r2SCAN+rVV10 gives the band of the rock of CH3 bonded to C (mixed with the twist of CH2 bonded to C and Zn; the 3rd highest in wavenumber of 4 such; 3 modes per cell) at the reacting site after the step ZnEt2 → ZnEt* + Et* on Ru(0001), with a quarter layer of O in hcp hollows (2×2) (computational cell 1.0 nm² in area) (remark: such values missed their lab check in r2SCAN+rVV10; the product may have lower forms) an intensity-weighted harmonic frequency ΣI_iω_i/ΣI_i of 944 cm^-1 and a harmonic frequency of the deuterated isotopologue (D replacing H) of 693 cm^-1.
r2SCAN+rVV10 predicts that a shorted capacitor of wurtzite Zn0.67Mg0.33O (0001) between W-ended WN(0001) electrodes (8 cation planes thick, ordered alloy with zigzag chains of the rarer cation, NiAs-type WN strained to fit the film, single domain) (remark: not checked against measurements; an interface reacted; carriers spilled into the film in r2SCAN+rVV10, so barriers and fields reflect a pinned band edge, not the interface) has a normal component of the electric field within the film (negative if directed against the polarisation) of -0.6 MV/cm.
PBEsol gives the band of the Si-O stretch of OH bonded to Si (mixed with the bend of OH bonded to Si; motion of the slab's own bonds; 7 modes per cell) at the reacting site before the step O-SiMe3* + WF6 → O-WF5* + SiMe3F (earlier: SiMe3(NMe2) binds at O-H and loses NMe2 as HNMe2) on α-cristobalite SiO2(101) surface with 4.9 single silanol groups per nm² (computational cell 1.6 nm² in area) (remark: not checked against measurements; rough, from few k-points) an in-plane infrared intensity Ix + Iy per cell of 660 km/mol.
HSE06 on r2SCAN geometries gives an O atom (bonded to 1 In, 2 Ga and 1 Zn; 2.79 Å from the defect) at an O vacancy with one H 4.4 Å away (charge +1; as H on metal; the missing O was bonded to 2 Ga and 1 Zn; the metals nearest to the vacant site are Ga at 1.8 Å, Ga at 2.0 Å, Zn at 2.7 Å, Zn at 2.9 Å and Zn at 3.2 Å) in amorphous InGaZnO4 quenched at 3 K/ps (remark: such values missed their lab check; a learned potential made the glass) a ¹⁷O NMR quadrupolar coupling parameter C_Q of 2.39 MHz.
ωB97M-V/SMD//B3LYP-D4 gives the first intermediate in the aqueous cleavage of the Sn-O bond of SnF3-OSi(OH)3 (a cluster model of a silicate of Sn) by HF with H3O⁺ (3 further explicit waters, etchant at 1 mol/L, its parts already together, a path on which the metal first binds the new group; at this point: with the bond whole and a new group other than water on the metal) a Wiberg bond order between the central Sn and the leaving O of 0.54, an intrinsic atomic orbital (IAO) charge on the Sn center of 2.13 e and an intrinsic atomic orbital (IAO) charge of the departing oxygen of -1.04 e.
r2SCAN predicts that an O atom (bonded to 3 Ga; 2.53 Å from the defect) at an O vacancy holding two H (charge 0; as two H on metals; the missing O was bonded to 3 Ga; nearest metals Ga at 1.8 Å, Ga at 2.1 Å, Ga at 2.2 Å, Zn at 3.4 Å and Ga at 3.5 Å) in amorphous Ga-Zn oxide (Ga:Zn = 2:1) (remark: such values missed their lab check; a learned potential made the glass) has a ¹⁷O NMR quadrupolar coupling parameter C_Q of 5.61 MHz and an electric-field-gradient (EFG) asymmetry η of 0.34.
r2SCAN predicts that the N_P-P_In complex in InP (charge 0, C3v symmetry, local vibrational mode: the 5th highest of 7 found about its light atoms, mostly of atoms other than the defect's N and P, in a phonon gap) (remark: its lab check passed, but had no case like this; further local modes may be missing) has a wave number within the harmonic approximation of 265 cm^-1.
PBEsol gives the band of the O-H stretch of hydrogen-bonded OH bonded to three Al (one mode per cell) at the reacting site after the step O-SiMe3* + AlMe3 → O-AlMe2* + SiMe4 (earlier: SiMe3(NMe2) binds at O-H and loses NMe2 as HNMe2) on hydroxyl-covered (0001) face of alpha-Al2O3 with 15.3 bridged OH groups/nm² (computational cell 1.4 nm² in area) (remark: the product may have lower forms) a bond length averaged over the stretching bonds of 1.012 Å.
HSE06 predicts that an O atom (bonded to 1 Ga at 1.94 Å, 2 In at 2.20 to 2.24 Å and 1 Hf at 2.37 Å; 4.3 Å from the defect's centre; 1.1 Å into the amorphous In3GaZn2O8 from the interface) at an O vacancy (charge +2; 0.5 Å into the amorphous In3GaZn2O8 from the interface) in a stack of amorphous HfO2/amorphous In3GaZn2O8 heterostructure (remark: one small model of the interface; includes a wider rearrangement of the stack) has a ground-state IAO charge of O of -0.84 e.
r2SCAN+rVV10 on rev-vdW-DF2 geometries gives an ordered monolayer of the carboxylic acid C5H10O2 (R-COOH → RCOO* + ½ H2, R = butyl) on bare RuAl(110) (5.32 molecules per nm², 2 per cell) (remark: this kind of calculation missed its lab check; r2SCAN+rVV10's magnetism here may be an artefact; such changes were mostly too negative) a work-function modification Δϕ due to the coating of -1.65 eV.
HSE06 gives an interface-adjacent H interstitial in the SiO2/GaN(1-100) heterostructure (1.3 Å into the GaN layer from interface 2, coordination 1 N (q = +1) and 3 Ga (q = -1)) (remark: one site in one model; the H stays a proton, with its electrons on the stack's own atoms) an integrated spin density in charge state 0 of 1 μB, a H–N bond length, the shortest bond of the H atom, in charge state 0 of 1.012 Å, an IAO atomic charge of H for the defect in charge state 0 of 0.30 e and a Hirshfeld spin moment of the Ga atom carrying the most spin, charge state 0 of 0.48 μB.
RPBE on r2SCAN geometries gives a Ca_Mo center in cubic Mo3Al in Pm-3n, No. 223 (element-rich limits at μi = μi(pure element) or where a vacancy formation energy reaches zero, other compounds neglected) (remark: not checked against measurements) a defect formation energy of dissolved Ca, Mo-rich chemical potentials, bulk Ca reference of 3.38 eV and a defect formation energy of dissolved Ca, Al-rich chemical potentials, bulk Ca reference of 3.07 eV.
r2SCAN on HSE06 geometries gives Al on Si's site next to interstitial H in ZrSiO4 in I41/amd (charge -1, spin 1/2, about C1 symmetry, nucleus: O with 1 Si at 1.60 Å and 2 Zr at 2.19 to 2.20 Å, 2.19 Å from the atom with the most spin) (remark: this charge is never the stable one; in a test radical the isotropic part was over 25% off the all-electron value) an isotropic hyperfine parameter a for ¹⁷O of 1.16 MHz and a ¹⁷O anisotropic hfi parameter (A∥ − a)/2 of -1.23 MHz.
r2SCAN gives an O atom (bonded to 2 In and 1 Ga; 2.45 Å from the defect) at an O vacancy with one H 2.2 Å away (charge -1; as H on metal; the missing O was bonded to 2 In and 1 Zn; the metals nearest to the vacant site are In at 1.6 Å, Zn at 1.7 Å, In at 2.4 Å, Ga at 3.3 Å and In at 3.5 Å) in amorphous multicomponent oxide with In, Ga and Zn cations in a mole ratio of 3:1:1 (remark: such values missed their lab check; a learned potential made the glass; it may ionize in a larger cell; metals trap two of the electrons, and in HSE06 such forms are almost never as stable as charge +1) a ¹⁷O NMR quadrupolar coupling parameter C_Q of 5.31 MHz and an electric-field-gradient (EFG) asymmetry η of 0.62.
r2SCAN+rVV10 predicts that Cu-doped Ir(111)/bilayer graphene coincidence interface (one solute atom per 0.83 nm², matched at 13:16 surface cells, rotated by 13.9°, graphene strained by -0.5% and -0.5%) (remark: the same calculation in r2SCAN missed its lab check; an idealized interface, with no sites tried inside the graphene) has a Rice-Wang ΔW_sep per solute, solute retained on the cleaved Ir surface (< 0 embrittling) of -0.01 eV and an areal change in interface separation energy caused by the solute, solute left on the Ir surface of 0.00 J/m^2.
ωB97M-V/C-PCM//B3LYP-D4 gives Si-Si back-bond oxidation of edge SiHF-Si on an H-saturated Si10 cluster mimicking a (100) silicon face, by H2O2 and HF in water (+3 explicit H2O, [preassociated etchant] = 1 M, stepwise oxidation) (remark: this method missed its lab check) a complexation free energy at 25 °C (reactant complex minus separated reactants) of 26.5 kJ/mol, a relative Gibbs energy of TS1 (Si-O bond forming and H transfer, 25 °C, separated reactants taken as zero) of 53.3 kJ/mol, a Gibbs free energy of the intermediate (adduct) relative to the separated reactants at 25 °C of 57.3 kJ/mol, a relative Gibbs energy of TS2 at 25 °C (forming Si-O, breaking Si-Si and O-O, transferring H, separated reactants = 0) of 82.7 kJ/mol and a ΔGPC relative to isolated reactants (T = 25 °C) of -474.1 kJ/mol.